DFT results

| formula | space group | theory | result |
|---|---|---|---|
| CrNi2Ir | P4/mmm | DFT-r2SCAN | electric field gradient Vzz at Cr 1.89 ×10²¹ V/m²; electric field gradient asymmetry η at the chromium nucleus 0.00; size of the Cr NMR quadrupolar coupling CQ 6.86 MHz; highest pure quadrupole resonance frequency of chromium 3.43 MHz; electric field gradient Vzz at Ni -1.59 ×10²¹ V/m²; electric field gradient asymmetry η at the nickel nucleus 0.33 |
| Cu2Au3Al2 | C2/m | DFT-r2SCAN | electric field gradient Vzz at Cu -2.65 ×10²¹ V/m²; electric field gradient asymmetry η at the copper nucleus 0.22; size of the Cu NMR quadrupolar coupling CQ 14.1 MHz; highest pure quadrupole resonance frequency of copper 7.11 MHz; electric field gradient Vzz at Al -0.62 ×10²¹ V/m²; electric field gradient asymmetry η at the aluminum nucleus 0.26 |
| BaGd2ZnO5 | Pnma | DFT-r2SCAN | electric field gradient Vzz at Ba 11.5 ×10²¹ V/m²; electric field gradient asymmetry η at the barium nucleus 0.09; size of the Ba NMR quadrupolar coupling CQ 65.7 MHz; highest pure quadrupole resonance frequency of barium 32.9 MHz; electric field gradient Vzz at Zn 4.06 ×10²¹ V/m²; electric field gradient asymmetry η at the zinc nucleus 0.13 |
| EuYCuSeS2 | Cmcm | DFT-r2SCAN | electric field gradient Vzz at Eu -6.80 ×10²¹ V/m²; electric field gradient asymmetry η at the europium nucleus 0.69; size of the Eu NMR quadrupolar coupling CQ 149 MHz; highest pure quadrupole resonance frequency of europium 41.4 MHz; electric field gradient Vzz at Y 2.71 ×10²¹ V/m²; electric field gradient asymmetry η at the yttrium nucleus 0.57 |
| CrSb2S6 | C2/m | r²SCAN+rVV10 | electric field gradient Vzz at Cr -0.64 ×10²¹ V/m²; electric field gradient asymmetry η at the chromium nucleus 0.35; size of the Cr NMR quadrupolar coupling CQ 2.30 MHz; highest pure quadrupole resonance frequency of chromium 1.18 MHz; electric field gradient Vzz at Sb -2.87 ×10²¹ V/m²; electric field gradient asymmetry η at the antimony nucleus 0.79 |
| Ba2Zn4GaSn3 | P-4m2 | DFT-r2SCAN | electric field gradient Vzz at Ba 3.93 ×10²¹ V/m²; electric field gradient asymmetry η at the barium nucleus 0.32; size of the Ba NMR quadrupolar coupling CQ 22.4 MHz; highest pure quadrupole resonance frequency of barium 11.4 MHz; electric field gradient Vzz at Ga -8.57 ×10²¹ V/m²; electric field gradient asymmetry η at the gallium nucleus 0.00 |
| Sr2YWO6 | P21/c | r²SCAN+U | electric field gradient Vzz at Sr -4.92 ×10²¹ V/m²; electric field gradient asymmetry η at the strontium nucleus 0.49; size of the Sr NMR quadrupolar coupling CQ 36.3 MHz; highest pure quadrupole resonance frequency of strontium 5.93 MHz; electric field gradient Vzz at Y 4.70 ×10²¹ V/m²; electric field gradient asymmetry η at the yttrium nucleus 0.31 |
| C18H14Cl4N2O6 | P-1 | r²SCAN+rVV10 | electric field gradient Vzz at N -2.69 ×10²¹ V/m²; electric field gradient asymmetry η at the nitrogen nucleus 0.52; size of the N NMR quadrupolar coupling CQ 1.33 MHz; highest pure quadrupole resonance frequency of nitrogen 1.17 MHz |
| ScAu2Zn2Ga | P-3m1 | DFT-r2SCAN | electric field gradient Vzz at Sc -2.15 ×10²¹ V/m²; electric field gradient asymmetry η at the scandium nucleus 0.00; size of the Sc NMR quadrupolar coupling CQ 11.5 MHz; highest pure quadrupole resonance frequency of scandium 2.46 MHz; electric field gradient Vzz at Zn 5.47 ×10²¹ V/m²; electric field gradient asymmetry η at the zinc nucleus 0.00 |
| K3Tl3CaBr8 | R-3m | r²SCAN+rVV10 | electric field gradient Vzz at K 0.75 ×10²¹ V/m²; electric field gradient asymmetry η at the potassium nucleus 0.55; size of the K NMR quadrupolar coupling CQ 1.09 MHz; highest pure quadrupole resonance frequency of potassium 0.570 MHz; electric field gradient Vzz at Tl 4.45 ×10²¹ V/m²; electric field gradient asymmetry η at the thallium nucleus 0.70 |
| Ba3PdP4 | Immm | r²SCAN+rVV10 | electric field gradient Vzz at P 8.60 ×10²¹ V/m²; electric field gradient asymmetry η at the phosphorus nucleus 0.67 |
| Y6Al2C | Fm-3m | DFT-r2SCAN | electric field gradient Vzz at Y -11.2 ×10²¹ V/m²; electric field gradient asymmetry η at the yttrium nucleus 0.00; electric field gradient Vzz at Al 0.00 ×10²¹ V/m²; electric field gradient Vzz at C 0.00 ×10²¹ V/m² |
| Ca4RhSn8 | Pmm2 | DFT-r2SCAN | electric field gradient Vzz at Rh -3.44 ×10²¹ V/m²; electric field gradient asymmetry η at the rhodium nucleus 0.26 |
| SrMgAgZn2 | Imm2 | DFT-r2SCAN | electric field gradient Vzz at Sr 2.81 ×10²¹ V/m²; electric field gradient asymmetry η at the strontium nucleus 0.04; size of the Sr NMR quadrupolar coupling CQ 20.7 MHz; highest pure quadrupole resonance frequency of strontium 3.46 MHz; electric field gradient Vzz at Mg -0.44 ×10²¹ V/m²; electric field gradient asymmetry η at the magnesium nucleus 0.35 |
| TaBO4 | I41/amd | DFT-r2SCAN | electric field gradient Vzz at Ta -4.16 ×10²¹ V/m²; electric field gradient asymmetry η at the tantalum nucleus 0.00; size of the Ta NMR quadrupolar coupling CQ 319 MHz; highest pure quadrupole resonance frequency of tantalum 68.4 MHz; electric field gradient Vzz at B -0.053 ×10²¹ V/m²; electric field gradient asymmetry η at the boron nucleus 0.00 |
| ScRhGa2 | Cmcm | DFT-r2SCAN | electric field gradient Vzz at Sc -2.95 ×10²¹ V/m²; electric field gradient asymmetry η at the scandium nucleus 0.73; size of the Sc NMR quadrupolar coupling CQ 15.7 MHz; highest pure quadrupole resonance frequency of scandium 3.18 MHz; electric field gradient Vzz at Rh 4.05 ×10²¹ V/m²; electric field gradient asymmetry η at the rhodium nucleus 0.88 |
| LiBa2Cu3O6 | Fmmm | DFT-r2SCAN | electric field gradient Vzz at Li -0.08 ×10²¹ V/m²; electric field gradient asymmetry η at the lithium nucleus 0.43; size of the Li NMR quadrupolar coupling CQ 0.077 MHz; highest pure quadrupole resonance frequency of lithium 0.040 MHz |
| Hf2TiSe6 | C2/m | r²SCAN+rVV10 | electric field gradient Vzz at Hf -6.12 ×10²¹ V/m²; electric field gradient asymmetry η at the hafnium nucleus 0.12; size of the Hf NMR quadrupolar coupling CQ 499 MHz; highest pure quadrupole resonance frequency of hafnium 107 MHz; electric field gradient Vzz at Ti -1.71 ×10²¹ V/m²; electric field gradient asymmetry η at the titanium nucleus 0.09 |
| Bi2Se2S | Pnma | r²SCAN+rVV10 | electric field gradient Vzz at S -7.55 ×10²¹ V/m²; electric field gradient asymmetry η at the sulfur nucleus 0.43; size of the S NMR quadrupolar coupling CQ 12.7 MHz; highest pure quadrupole resonance frequency of sulfur 6.53 MHz |
| Fe3Ge2 | R-3m | DFT-r2SCAN | electric field gradient Vzz at Fe -5.53 ×10²¹ V/m²; electric field gradient asymmetry η at the iron nucleus 0.01 |
| Sc2IrPt3Si4 | P-4m2 | DFT-r2SCAN | electric field gradient Vzz at Sc 1.86 ×10²¹ V/m²; electric field gradient asymmetry η at the scandium nucleus 0.17; size of the Sc NMR quadrupolar coupling CQ 9.89 MHz; highest pure quadrupole resonance frequency of scandium 2.11 MHz |
| La2PdAl7 | P-4m2 | DFT-r2SCAN | electric field gradient Vzz at La 3.28 ×10²¹ V/m²; electric field gradient asymmetry η at the lanthanum nucleus 0.87; size of the La NMR quadrupolar coupling CQ 16.3 MHz; highest pure quadrupole resonance frequency of lanthanum 3.21 MHz; electric field gradient Vzz at Pd -3.11 ×10²¹ V/m²; electric field gradient asymmetry η at the palladium nucleus 0.00 |
| YPt3Ga2 | P63/mmc | DFT-r2SCAN | electric field gradient Vzz at Y -3.76 ×10²¹ V/m²; electric field gradient asymmetry η at the yttrium nucleus 0.00; electric field gradient Vzz at Ga 5.10 ×10²¹ V/m²; electric field gradient asymmetry η at the gallium nucleus 0.00; size of the Ga NMR quadrupolar coupling CQ 21.1 MHz; highest pure quadrupole resonance frequency of gallium 10.5 MHz |
| CaMg7Al5 | Imm2 | DFT-r2SCAN | electric field gradient Vzz at Ca -0.75 ×10²¹ V/m²; electric field gradient asymmetry η at the calcium nucleus 0.43; size of the Ca NMR quadrupolar coupling CQ 0.737 MHz; highest pure quadrupole resonance frequency of calcium 0.155 MHz |
| C6H16GeI2P2 | P-1 | r²SCAN+rVV10 | electric field gradient Vzz at Ge -12.3 ×10²¹ V/m²; electric field gradient asymmetry η at the germanium nucleus 0.77; size of the Ge NMR quadrupolar coupling CQ 58.2 MHz; highest pure quadrupole resonance frequency of germanium 9.22 MHz |
| Rb5NbO4F2 | Amm2 | DFT-r2SCAN | electric field gradient Vzz at Nb -1.43 ×10²¹ V/m²; electric field gradient asymmetry η at the niobium nucleus 0.69; size of the Nb NMR quadrupolar coupling CQ 11.1 MHz; highest pure quadrupole resonance frequency of niobium 1.77 MHz; electric field gradient Vzz at F -1.01 ×10²¹ V/m²; electric field gradient asymmetry η at the fluorine nucleus 0.91 |
| Pt2AlO6 | Pnnm | DFT-r2SCAN | electric field gradient Vzz at Al 1.03 ×10²¹ V/m²; electric field gradient asymmetry η at the aluminum nucleus 0.99; size of the Al NMR quadrupolar coupling CQ 3.65 MHz; highest pure quadrupole resonance frequency of aluminum 0.968 MHz |
| Rh4GeAs3 | Pm | DFT-r2SCAN | electric field gradient Vzz at Ge 9.10 ×10²¹ V/m²; electric field gradient asymmetry η at the germanium nucleus 0.80; size of the Ge NMR quadrupolar coupling CQ 43.1 MHz; highest pure quadrupole resonance frequency of germanium 6.80 MHz |
| Cs2PdCl2F2 | Cmmm | r²SCAN+rVV10 | electric field gradient Vzz at Cs 7.81 ×10²¹ V/m²; electric field gradient asymmetry η at the cesium nucleus 0.26; size of the Cs NMR quadrupolar coupling CQ 0.647 MHz; highest pure quadrupole resonance frequency of cesium 0.138 MHz; electric field gradient Vzz at Cl 17.3 ×10²¹ V/m²; electric field gradient asymmetry η at the chlorine nucleus 0.06 |
| SrCa2HgF8 | Pmmm | DFT-r2SCAN | electric field gradient Vzz at Sr -1.75 ×10²¹ V/m²; electric field gradient asymmetry η at the strontium nucleus 0.26; size of the Sr NMR quadrupolar coupling CQ 12.9 MHz; highest pure quadrupole resonance frequency of strontium 2.13 MHz; electric field gradient Vzz at Ca 0.46 ×10²¹ V/m²; electric field gradient asymmetry η at the calcium nucleus 0.27 |
| Y6P2SeS3 | C2/m | DFT-r2SCAN | electric field gradient Vzz at P 0.46 ×10²¹ V/m²; electric field gradient asymmetry η at the phosphorus nucleus 0.48; electric field gradient Vzz at Se 1.15 ×10²¹ V/m²; electric field gradient asymmetry η at the selenium nucleus 0.07 |
| Ba2BiInSe5 | Cmc21 | r²SCAN+rVV10 | electric field gradient Vzz at Bi -19.9 ×10²¹ V/m²; electric field gradient asymmetry η at the bismuth nucleus 0.02; size of the Bi NMR quadrupolar coupling CQ 203 MHz; highest pure quadrupole resonance frequency of bismuth 33.8 MHz; electric field gradient Vzz at In 7.05 ×10²¹ V/m²; electric field gradient asymmetry η at the indium nucleus 0.86 |